DFT results

According to LDA, a (110)-oriented surface of tetragonal AgHfPd2 in P4/mmm, no. 123 (d_slab = 12.0 Å) has an electron work function of 4.54 eV.

According to r²SCAN, a (11-20)-oriented surface of hexagonal ordered YTe0.5S0.5 in P63/mmc, no. 194 (d_slab = 10.0 Å) has an electron work function of 2.87 eV.

At the GAM level, a Lu_Ba center in triclinic Ba2LaO6Ru in P-1, no. 2 (1/6 substitution) (remark: not the ground state; doubtful: it includes the strain energy of another functional's geometry) shows a substitution energy E_sub of -0.09 eV.

At the BEEF-vdW level, a (100)-oriented surface of orthorhombic CuLa3 in Imm2, no. 44 (d_slab = 5.4 Å) shows an electron work function of 3.18 eV.

At the HSE06 level, the (010) surface of Y2PdGe in Amm2 (5.8 Å film) shows an electron work function of 3.65 eV.

According to PBEsol, monoclinic Hg2InSbSr in C2/m, no. 12 has a volume of 27.1 Å3/atom.

According to PBEsol, a V_Rb^0 center in tetragonal Bi2CsMg2Rb in P4mm, no. 99 (simulation box of 24 atoms) has a theoretical width of the largest electronic gap close to EF of 0.568 eV and a theoretical highest occupied to lowest unoccupied eigenvalue gap of 0.000 eV.

According to TASK, a (110)-oriented surface of orthorhombic CsRbTe3 in Cmc21, no. 36 (d_slab = 13.7 Å) has an E_vac − E_CBM of 2.42 eV.

According to HSE06, a Li_Hf center in rock-salt hafnium carbide (1/16 substitution) has a substitution energy E_sub of 6.92 eV.

At the r²SCAN level, a Li_Cu center in tetragonal Al7Cu in P4/mmm, no. 123 (1/4 substitution) (remark: doubtful) shows a D(E) averaged from about 0.4 eV below to about 0.4 eV above EF of 0.326 states/eV per atom.

At the PBEsol level, a La_Ag^0 center in monoclinic AgBaLaS3 in C2/m, no. 12 (simulation box of 36 atoms) (remark: doubtful: the moment doesn't fit the electron count, so bands are partly filled on this k-mesh) shows a theoretical width of the largest electronic gap close to EF of 1.195 eV and a theoretical highest occupied to lowest unoccupied eigenvalue gap of 0.000 eV.

At the PET-MAD-S 1.6 (machine-learned potential) level, tetragonal CdSe4Sn3 in P4/mmm, no. 123 shows a volume of 26.3 Å3/atom.